Computed values

GAM gives AlGa₃InSb₅ (space group No. 160) a lowest zone-center optical phonon frequency (negative if imaginary) of 29.98 cm^-1.

PET-OMAD-S (machine-learned potential) predicts that CMo2 (space group P-3m1) (+0.75% biaxial strain in the (10-10) plane) has a lowest zone-center optical phonon frequency (negative if imaginary) of 161.2 cm^-1.

PBEsol predicts that AuCs₂H₅ (space group No. 107) has a lowest zone-center optical phonon frequency (negative if imaginary) of 48.36 cm^-1, an average electronic part of the relative permittivity of 3.275 and a direction-averaged n(0) of 1.810.

PET-OMAD-S (machine-learned potential) predicts that PtTiZr₂ (space group No. 123) has a lowest zone-center optical phonon frequency (negative if imaginary) of 109.9 cm^-1.

PBEsol predicts that Cu₂Se₃Si (space group No. 44) has a lowest zone-center optical phonon frequency (negative if imaginary) of 51.74 cm^-1.

r2SCAN gives B₂BaO₆Y (space group No. 148) a lowest zone-center optical phonon frequency (negative if imaginary) of 31.52 cm^-1.

PBEsol gives BBaCdFO₃ (space group No. 174) a lowest zone-center optical phonon frequency (negative if imaginary) of 54.26 cm^-1, an average electronic part of the relative permittivity of 3.245, a direction-averaged n(0) of 1.801 and a Δn (n_e − n_o) of -0.067.

LDA predicts that alpha-Sb₂Te₃ (+2.4% shear strain between [1-100] and [11-20]) has a lowest zone-center optical phonon frequency (negative if imaginary) of 50.97 cm^-1.

PET-MAD-S 1.6 (machine-learned potential) gives Mo₂P₄TaW (space group No. 25) a lowest zone-center optical phonon frequency (negative if imaginary) of 113.8 cm^-1.

r2SCAN gives hcp Ag (space group No. 194) (+4.5% shear strain between [0001] and [11-20]) a lowest zone-center optical phonon frequency (negative if imaginary) of 61.01 cm^-1.

PBEsol predicts that HfIn₆ (space group No. 225) has a lowest zone-center optical phonon frequency (negative if imaginary) of 13.91 cm^-1, a λ_ep of 0.854 and an electron MFP at 300 K of 4.845 nm.

MACE-MPA-0 (machine-learned potential) gives CdPb₃Se₃Te (space group No. 160) a lowest zone-center optical phonon frequency (negative if imaginary) of 28.28 cm^-1.